DFT results

Calculations on Mo₂Re₃O₂N₈H₅ in Cm (carriers: electrons) with DFT-HSE06 (remark: or more) yield a HSE06 conduction-band effective mass in the heavy-mass direction of 50 m_0.